Simulation summary

compound & case & functional & remark & result \\
\hline
a-Si₃N₄ with 4.3 NH₂/nm² and 4.3 NH/nm² & reaction C3H7Cl2Si* + H2 → C3H8Cl2Si + H* at a full inhibitor layer of trichloro(propyl)silane (bound by Si(nPr)Cl3 + H* → SiC3H7Cl2* + HCl; 2.6 per nm²), at a gas pressure of 10 Pa, in a 1.16 nm² simulation cell & transition-state theory on HSE06-D3(BJ)//r2SCAN+rVV10 & r2SCAN+rVV10 missed its lab check on layers' densities and losses; its edge-sharing tetrahedra may be unusually reactive; one patch of a glass that a learned potential made; the slab has a lower form & log10 k_des (k_des in s⁻¹) for the gaseous product at 250 °C 12.4 \\
SiO₂ (amorphous) & reaction Si-O + H2O → Si-OH + H-O of one molecule with one Si-O bond, single typical site, bond length 1.63 Å, target Si coordination: 4 O, leaving O coordination: 2 Si, bond angle at O: 126°, molecule alongside but not yet reacted & r2SCAN+rVV10 & a learned potential made the glass & separation between the Si under attack and the departing O 1.63 Å; separation between the Si under attack and the incoming molecule's O 3.89 Å; separation of the migrating hydrogen from the molecule-derived oxygen 0.97 Å; O(leaving)–H(transferred) distance 3.29 Å \\
interstitial hydrogen near the interface between HfO₂ and Si(001) & 0.6 Å into the Si from interface 1, the upper (001) face of Si against HfO2, bonded to 1 O at charge +1, bonded to 1 Hf + 1 Si at charge -1, Fermi level at the VBM of Si, against H2 molecules & HISS & one site in one model; its depth differs with its charge; not checked against measurements & formation energy (q = +1) -1.20 eV \\
reaction H2* → 2 H* on Si-terminated CoSi2(111) precovered with 2.0 Co(Cp) per nm² & cell cross-section 1.49 nm^2 & RPBE//rev-vdW-DF2 & the clean surface was searched harder than the layer; the clean surface's cell may differ in width; the clean surface's value is doubtful; it binds differently on the clean surface & ΔETS relative to the clean surface (gas-phase reference for both) 0.46 eV \\